Task: estimate the HSE06 hybrid DFT result for a (001)-oriented surface of Lu-Pb compound LuPb2 (space group I4/mmm) (11.0 Å film).
Answer: work function φ 4.35 eV

Task: estimate the HSE06 hybrid DFT result for the (010) surface of La3AuAg3 (space group Imm2) (9.4 Å film).
Answer: work function φ 3.21 eV

Task: estimate the r2SCAN+SOC result for a (010)-oriented surface of Pd-Ga-Sn compound PdGa3Sn (space group P21/m) (3.9 Å film).
Answer: work function φ 4.32 eV

Task: estimate the optB88-vdW result for a (100)-oriented surface of Ti-Nb compound TiNb4 (space group C2/m) (13.4 Å film).
Answer: work function φ 4.00 eV

Task: estimate the r2SCAN+SOC result for the (001) surface of Ca2Pd2Au3 (space group C2/m) (12.8 Å film).
Answer: work function φ 4.46 eV

Task: estimate the r2SCAN+SOC result for a nanosheet of Mg-Zn-Bi compound MgZnBi.
Answer: work function φ 3.91 eV

Task: estimate the BLYP result for a (010)-oriented surface of Sc-Ir-Co-Ga compound Sc2IrCoGa4 (space group Amm2) (8.1 Å film).
Answer: work function φ 3.69 eV

Q: What does TM give for a (100)-oriented surface of BaAuGe2 (barium gold germanide) (space group Cmcm) (11.8 Å film)?
A: The work function φ is 3.39 eV.

Q: What does HISS give for the (11-20) surface of Mo4GaGeC2 (space group P-6m2) (4.6 Å film)?
A: The work function φ is 4.15 eV.

Q: What does r2SCAN meta-GGA give for the (100) surface of Nb4Au (space group C2/m) (6.7 Å film)?
A: The work function φ is 3.54 eV.

Q: What does HISS give for a (100)-oriented surface of ZrTiN (zirconium titanium nitride) (space group Pmmn) (9.5 Å film)?
A: The work function φ is 2.76 eV.

Task: estimate the r2SCAN meta-GGA result for a (001)-oriented surface of Sc2CrC2 (scandium chromium carbide) (space group C2/m) (5.5 Å film).
Answer: work function φ 2.99 eV

Q: What does BLYP give for the (110) surface of Ta3In (space group P4/mmm) (7.2 Å film)?
A: The work function φ is 4.00 eV.

Task: estimate the r2SCAN meta-GGA result for a (10-10)-oriented surface of Ti-Co-Au compound Ti3Co2Au3 (space group P-62m) (11.8 Å film).
Answer: work function φ 4.08 eV

Task: estimate the r2SCAN meta-GGA result for the (110) surface of Heusler ScPd2Sn (space group Fm-3m) (11.5 Å film).
Answer: work function φ 3.99 eV

Q: What does optPBE-vdW give for a (110) surface slab of Ru-Au-Al compound Ru2AuAl3 (about 11 Å thick (on the ordered crystal's own axes), with Ga for the outermost Al)?
A: The work function φ is 4.85 eV.

Task: estimate the r2SCAN meta-GGA result for a (11-20) surface slab of Ni3GeSi (about 8 Å thick (on the ordered crystal's own axes), with Pd for the outermost Ge).
Answer: work function φ 5.00 eV

Task: estimate the BEEF-vdW result for the (010) surface of AgCu5 (space group Cmmm) (16.4 Å film).
Answer: work function φ 4.65 eV

Task: estimate the r2SCAN+rVV10 result for a (11-20)-oriented surface of Hf3NbN4 (hafnium niobium nitride) (space group R-3m) (6.3 Å film).
Answer: work function φ 3.38 eV

Q: What does GAM give for a (001)-oriented surface of Ag-Cu-Al compound AgCu2Al (space group Pmmn) (14.0 Å film)?
A: The work function φ is 4.18 eV.

Task: estimate the r2SCAN+rVV10 result for a (100)-oriented surface of Cu-Zn-Al compound CuZn2Al (space group Pmmn) (6.4 Å film).
Answer: work function φ 4.57 eV

Q: What does GGA-PBEsol give for a (001)-oriented surface of PtNi2B (platinum nickel boride) (space group Cmcm) (10.5 Å film)?
A: The work function φ is 4.42 eV.

Task: estimate the HSE06 hybrid DFT result for the (11-20) surface of FeCo3Pd2 (space group P3m1) (6.5 Å film).
Answer: work function φ 4.23 eV

Task: estimate the SG4 result for a (010)-oriented surface of Zr-Ti-Ir compound ZrTi4Ir (space group C2/m) (4.5 Å film).
Answer: work function φ 4.02 eV